Calculated properties

We ran DFT-PBEsol on Li2VInO4 in P2/m and found that its theoretical VBM–CBM gap is 0.00 eV.
We ran DFT-r2SCAN on B20 cobalt monosilicide in P2₁3 and found that its theoretical VBM–CBM gap is 0.00 eV.
We ran DFT-HSE06 on TiSi₃O₈ in P3m1 (50% unlike-species pairs, P3m1 ordering) and found that its theoretical VBM–CBM gap is 6.07 eV.
When Y₂HfGeO₇ in Cm (under 5 GPa) is calculated with HSE06@PBE, the theoretical VBM–CBM gap is 3.68 eV.
As measured, Ge2Sb2Te5 (hexagonal) has an optical gap of 0.5 eV (degenerate p-type, Burstein-Moss shifted). When Ge2Sb2Te5 in Cm is calculated with DFT-r2SCAN, the theoretical VBM–CBM gap is 0.00 eV.
When a 2D slab of germanium(II) selenide (+2.4% uniaxial strain along the shortest lattice vector) is calculated with HSEsol (remark: doubtful: the k-points may have missed a band edge, or a crossing of bands), the theoretical VBM–CBM gap is 1.26 eV.
We ran rev-vdW-DF2 on MnSnN₂ (manganese tin nitride) in P3m1 (under biaxial strain of +1.5% in the (0001) plane) and found that its theoretical VBM–CBM gap is 0.00 eV.
We ran RPBE on Y₂Sc₃InN₆ (yttrium scandium indium nitride) in P3m1 and found that its theoretical VBM–CBM gap is 0.50 eV.
We ran PBE0 on ZrPtGe in F-43m (at 6 GPa) and found that its theoretical VBM–CBM gap is 2.40 eV.
We ran DFT-HSE06 on FePI in Pmn2₁ and found that its theoretical VBM–CBM gap is 1.26 eV.
We ran DFT-HSE06 on SnCd2SeTe2 in P-3m1 and found that its theoretical VBM–CBM gap is 0.00 eV.
In experiments on PtSe2 (1T, P-3m1), the band gap is 0.62 eV (film, bilayer, scanning tunneling spectroscopy). When 1T-platinum(IV) selenide (under biaxial strain of +2.4% in the (0001) plane) is calculated with optB88-vdW (remark: doubtful: it relaxed to a cell whose proportions differ from the given one's by over 8%), the theoretical VBM–CBM gap is 0.00 eV.
We ran PBE0@PBE on ZnMg₃O₄ (zinc magnesium oxide) in P4mm and found that its theoretical VBM–CBM gap is 2.49 eV.
Experiment gives SrTiO3 (perovskite) a band gap of 3.2 eV (indirect, approximate). When strontium titanium trioxide in P4mm is calculated with DFT-r2SCAN, the theoretical VBM–CBM gap is 2.42 eV.
When Li₄SrSe₂I₂ in P4/mmm is calculated with HSEsol, the theoretical VBM–CBM gap is 2.97 eV.
We ran DFT-PBE on InGaTe₂ (indium gallium telluride) in I222 ([100] axis strained uniaxially by +0.75%) (remark: doubtful: differences from other cells or methods may come from unequal k-meshes, smearings or other settings) and found that its theoretical VBM–CBM gap is 0.00 eV.
We ran GW (G0W0@PBE) on PbSn2C3 in P3m1 (-3% uniaxial strain along [0001]) and found that its theoretical VBM–CBM gap is 0.31 eV.
In experiments on Se (P3121), the band gap is 1.8 eV (298 K). We ran PW91 on elemental selenium in C2/m and found that its theoretical VBM–CBM gap is 0.00 eV.
When the Au-Bi compound AuBi₂ in P6/mmm is calculated with DFT-PBE, the theoretical VBM–CBM gap is 0.00 eV.
When HfSn3S8 in R-3m (-1.5% uniaxial strain along [1-100], other dimensions held) is calculated with HSE06@PBE, the theoretical VBM–CBM gap is 1.46 eV.
We ran DFT-PBE on PbSi3Ge4 in Amm2 (+6.75% shear strain between [001] and [010]) and found that its theoretical VBM–CBM gap is 0.00 eV.
We ran DFT-PBE on AgHg2GaS4 in Pmn21 and found that its theoretical VBM–CBM gap is 0.22 eV.
When Cs₄SeS₄ in P-43m is calculated with AM05, the theoretical VBM–CBM gap is 1.49 eV.
We ran r²SCAN+rVV10 on GaBAsSb in R3m and found that its theoretical VBM–CBM gap is 0.00 eV.
When ScGaAl₂N₄ (scandium gallium aluminum nitride) in P-42m is calculated with B3LYP, the theoretical VBM–CBM gap is 4.80 eV.
As measured, unstrained ZnO (phase not stated) has a band gap of 3.2 eV (near room temperature). We ran HSE06@PBE on BCT-zinc monoxide (+3% biaxial (001) strain at constant perpendicular cell length) and found that its theoretical VBM–CBM gap is 2.42 eV.
We ran DFT-HSE06 on H₁₂CuSnN₂O₆ in P-1 (+3% biaxial (100) strain at constant perpendicular cell length) and found that its theoretical VBM–CBM gap is 4.04 eV.
Experiment gives Ba0.5Sr0.5TiO3 (alloy, Pm-3m) an optical gap of 3.05 eV (film, spin-coated at 5500 rpm on Si, annealed at 850 C, Tauc plot from reflectance). We ran DFT-HSE06 on BST 50/50 in Amm2 and found that its theoretical VBM–CBM gap is 3.51 eV.
We ran PBE+D3(BJ) on BiAsN₂F₂ in C2/c (+3% shear deformation between [001] and [010]) (remark: doubtful: the k-points may have missed a band edge, or a crossing of bands) and found that its theoretical VBM–CBM gap is 2.15 eV.
When ZrCl4 in P2/c (+1.2% shear strain between [001] and [010]) is calculated with DFT (LDA), the theoretical VBM–CBM gap is 3.23 eV.
We ran DFT-PBEsol on CsLaTi₂S₆ (cesium lanthanum titanium sulfide) in P-6m2 (in the unit cell of CsLaTi₂Se₆) and found that its theoretical VBM–CBM gap is 0.00 eV.
We ran PBE+D3 on Cd2Zn2PbGeO8 in Pmm2 (+4.5% shear strain between [100] and [010]) (remark: doubtful: the gap is so narrow that the bands may be crossed or inverted) and found that its theoretical VBM–CBM gap is 0.07 eV.